Calculated properties

Crystal & Symmetry & System & Functional & Result \\
\hline
Cu$_{4}$Pt$_{5}$IrTe$_{11}$I$_{4}$ & C2/m & - & r2SCAN+rVV10 & bulk modulus K 38 GPa \\
AcCuAs$_{2}$(114) slab & I4/mmm & - & r2SCAN+rVV10 & electron work function 3.71 eV \\
AsS$_{3}$ & P321 & - & HSE06 & calculated VBM–CBM gap 2.78 eV \\
α-Cs2MoO4 & Pnma & (010) surface & r²SCAN & surface energy per unit area 0.24 J/m2 \\